Simulation summary

| compound | space group | system | method | result |
|---|---|---|---|---|
| Mg2In | I4_1/amd, no. 141 | - | r2SCAN, for the best-conducting or the mean polarisation | lowest plasmon energy for the most conductive or the average polarisation 11.59 eV |
| Ba2CdWO6 | R3, no. 146 | - | HSE06 | theoretical energy band gap 4.1 eV |
| LuSeF | Pnma, no. 62 | - | r2SCAN | formation energy -3.1 eV/atom |
| Ra3Pd2AgHg3 | P-62m, no. 189 | - | anisotropic Eliashberg theory in PBEsol | Tc obtained by solving the anisotropic Eliashberg equations 0.3 K |
| NaBa2NH2 | R-3m, no. 166 | - | r2SCAN+rVV10 | theoretical Eg (direct) 1.91 eV |
| TlCu4Se3 | P4/mmm, no. 123 | - | r2SCAN | net magnetization 0.0 μB per atom |
| Na2CoAlO4 | P2/m, no. 10 | - | HSE06 | theoretical Eg (direct) 4.28 eV |
| KAsH2 | C2, no. 5 | element: K | PBEsol, harmonic | lowest ω_opt(Γ) (PBEsol, negative if imaginary) 76 cm-1; ω_max(Γ) (PBEsol, no NAC) 1983 cm-1; PBEsol-calculated frequency of the lowest-lying cell-doubling phonon (negative for an unstable mode) 37 cm-1; PBEsol minimum phonon frequency ω_min (negative if imaginary, otherwise set to 0) 0 cm-1; highest phonon frequency calculated with PBEsol 2035 cm-1; average phonon wavenumber in GGA-PBEsol 531 cm-1 |
| Bi2GeSe4 | R-3m, no. 166 | - | r2SCAN+rVV10 | atomic volume 27 A^3/atom |
| Na3PO4 | Cmc2_1, no. 36 | - | a learned potential, harmonic, on a structure that the potential relaxed and DFT didn't | MLIP-predicted lowest ω_opt(Γ) (< 0 if imaginary) -101 cm-1; highest zone-centre mode wavenumber from an ML force field neglecting LO/TO splitting 1092 cm-1; phonon ω_min over cell-doubling q (ML potential, < 0 if imaginary) -96 cm-1; imaginary soft-mode frequency from an ML potential (most negative value, 0 if none) -101 cm-1; phonon ω_max (MLIP) 1118 cm-1 |
| SrMgAsH | P3m1, no. 156 | - | r2SCAN | hydrostatic piezoelectric coefficient dh 46.6 pC/N; lowest principal piezoelectric d coefficient (E ∥ polar axis) -12.1 pC/N; highest shear piezoelectric constant d of any crystal cut 71.5 pC/N; k²_max (thickness-shear mode) 38.2 % |
| MgZnSi | P6_3mc, no. 186 | - | r2SCAN | net magnetization 0.0 μB per atom |